Computed values

r2SCAN0 predicts that Re2Cs4O9 (space group P4/n, #85) has a calculated least direct gap of 4.28 eV, a density of 4.13 g/cm³ and an energy above competing phases of 45 meV/atom. HSE06 predicts that AlLiSi7As2 (space group P63mc, #186) has a calculated least direct gap of 0.50 eV. HSE06 gives Mg6LuKS8 (space group R-3m, #166) a calculated least direct gap of 3.91 eV, a density of 2.73 g/cm³ and an energy above competing phases of 26 meV/atom. HSE06 predicts that NaSbTeO6 (space group P312, #149) has a calculated least direct gap of 4.78 eV. HSE06 predicts that CaSnO3 (space group Pnma) has a calculated least direct gap of 4.32 eV, a density of 5.57 g/cm³ and an energy above competing phases of -9 meV/atom. In experiments on it, the density is 5.572 g/cm³ (perovskite type, X-ray cell volume). HSE06 gives Al4InAs5 (space group I-4, #82) a calculated least direct gap of 2.41 eV. HSEsol predicts that BeGaAsTe (space group P3m1) has a calculated least direct gap of 1.55 eV, a density of 5.27 g/cm³ and an energy above competing phases of 25 meV/atom. HSE06 predicts that CdS (space group P4/nmm, #129) has a calculated least direct gap of 2.03 eV. Experimentally, CdS (greenockite, P63mc) has a band gap of 2.4 eV. HSE06 predicts that IrAgS2 (space group R3m, #160) has a calculated least direct gap of 1.78 eV, a calculated band gap with spin-orbit coupling of 1.59 eV, a density of 8.18 g/cm³ and an energy above competing phases of 68 meV/atom. HSE06 predicts that InCs2Sb2 (space group Cmcm, #63) has a calculated least direct gap of 1.06 eV and a calculated band gap with spin-orbit coupling of 1.05 eV. HSE06 gives GaAl11O17 (space group P63/mmc) a calculated least direct gap of 5.65 eV. HSE06 predicts that CdSrO2 (space group Pnma, #62) has a calculated least direct gap of 2.10 eV.